* silicon carbodiimide nitride (Si₂CN₄) (space group Aea2, no. 41), substitutional Mg impurity at the C site (Mg_C): r2SCAN meta-GGA number of unpaired electrons per defect of charge +3 1, number of unpaired electrons per defect of charge +2 0.0, number of unpaired electrons per defect of charge +1 1, number of unpaired electrons per defect of charge 0 0.0, number of unpaired electrons per defect of charge -1 1, number of unpaired electrons per defect of charge -2 0.0